* N2H4* → NH2NH* + H* on Mo(321) already carrying 9.0 × 10¹⁴ CO/cm², lateral cell area: 1.11 nm²: harmonic transition-state theory on RPBE//rev-vdW-DF2 (remark: the layer rearranges into a lower form than its reference; the layer has a lower arrangement that the search missed; counts from the reactant's rearranged layer; the search may have missed a lower arrangement of the layer) log₁₀ of the forward rate constant kf (s⁻¹) at 200 °C 1.1, log₁₀ of the forward rate constant kf (s⁻¹) at 300 °C 3.2, log₁₀ of the forward rate constant kf (s⁻¹) at 400 °C 4.7
* electron-impact fragmentation of Ta(SiH3)Cl4 gas into the positive ion TaCl4⁺ and the negative ion SiH3⁻: CCSD(T)//ωB97X-D3(BJ) (remark: not checked against measurements) thermochemical threshold Eth(0 K) 7.68 eV
* zinc-blende InP, phosphorus–phosphorus defect pair (P_In–P_In), charge -1, spin 1/2, about C1 symmetry, nucleus: In with 4 P at 2.56 to 2.57 Å, 4.45 Å from the atom with the most spin: HSE (remark: this charge is never the stable one) ∫(ρ↑ − ρ↓) dV over the atom's Voronoi cell 0.032 electrons, site-projected net spin of s character (PAW sphere) 0.004 electrons, spin-up minus spin-down p occupation in the atom's PAW sphere 0.011 electrons, integrated d spin density inside the atomic PAW sphere 0.005 electrons
* diamond-cubic Ge, phosphorus-vacancy complex (P_Ge–Va_Ge), net magnetization 1 μB (q = 0), 0 μB (q = -1): DD-r2SCAN (remark: the spin is unsure; depends on the cell's size; such barriers missed their lab check, and real ones can be far lower) Eb (Marcus), electron capture, q = 0 0.66 eV, Marcus activation energy for hole capture by the defect in charge state -1 0.02 eV
* normal spinel MgAl2O4, vanadium atom occupying a magnesium lattice site, chemical potentials referenced to the elemental phases: HSE (remark: a hybrid suits this metal reservoir poorly; not checked against measurements) E_f(q = -1, EF = E_VBM) 9.33 eV
* monoclinic HfO2 (space group P21/c), Sn on Hf's site next to Zr on Hf's site, charge 0, atom: O with 1 Sn at 2.05 Å, 1 Zr at 2.07 Å and 1 Hf at 2.13 Å, 2.0 Å from the defect: r2SCAN ΔSCF (remark: such values missed their lab check) O 1s core-level shift relative to the same site in the perfect crystal 0.03 eV, O 1s core-level binding energy shift relative to the average over O sites in the perfect crystal -0.21 eV, initial-state term of ΔEB(O 1s) (defective minus perfect crystal, same site) 0.14 eV, final-state term of the O 1s CLS (referenced to the equivalent site in the defect-free bulk) -0.11 eV
* α-quartz SiO2 (space group P3_221, no. 154), hafnium–nitrogen defect pair (Hf_Si–N_O), charge +1, spin 1, about C1 symmetry, nucleus: O with 1 Si at 1.61 Å and 1 Hf at 1.88 Å, 2.86 Å from the atom with the most spin: PBEsol on HSE06 geometries isotropic hyperfine interaction with the oxygen-17 nucleus -1.49 MHz, ¹⁷O anisotropic HFCC A_aniso (A∥ = A_iso + 2A_aniso) -2.06 MHz, ¹⁷O quadrupole coupling constant -2.37 MHz, ∫(ρ↑ − ρ↓) dV over the atom's Voronoi cell 0.025 electrons
* cluster of 5 Mg atoms on Ru(0001), adsorption only, no surface reaction: GGA-PBEsol (remark: the same calculation in r2SCAN+rVV10 missed its lab check) E_upright/heaped − E_flat 1.03 eV